Task: estimate the HSE06 on r2SCAN geometries result for a Ga atom (bonded to 5 O; to 4 O without the defect; 3.79 Å from the defect) at an O vacancy (charge +2; the missing O was bonded to 1 Ga and 2 Zn; nearest metals Zn at 2.0 Å, Zn at 2.0 Å, Ga at 2.6 Å, Ga at 2.9 Å and In at 3.7 Å) in amorphous InGaZnO4 (remark: such values missed their lab check; a learned potential made the glass; includes a lasting rearrangement of the glass; the sign means little, as η is near 1).
Answer: ⁷¹Ga quadrupole coupling C_Q (eQV_zz/h) 22.9 MHz